compound, case, functional, remark, "energy of adsorption before reaction, with negative values for bound states [eV]", reaction energy from separated reactants to separated products [eV], "energy of the separated products relative to the separated reactants, at the best site found [eV]", "reaction energy from separated reactants to adsorbed products, before desorption [eV]", desorption energy of the gas-phase product [eV]
"β-Si3N4(0001), surface coverage 6.0 NH2 nm⁻² and 6.0 NH nm⁻²", "reaction N-InMe2* + NH3 → N-InMe(NH2)* + CH4 (co-reactant's ligand exchange; following N-H* + InMe3 → N-InMe2* + CH4; the grafted In is bonded to one N and two NH2 of the surface), lateral cell area of 1.50 nm²", RPBE//r²SCAN+rVV10, not checked against measurements, -0.08, -0.54, -0.66, -0.48, -0.06